Simulation summary

monoclinic Ga6P3NSb2 (Cm)
functional: SevenNet-0 (machine-learned potential)
remark: doubtful: the cell and its end members may not have kept one structure
mixing energy relative to Ga3P2Sb and Ga3N2Sb in the Cm structure: 52.63 meV atom⁻¹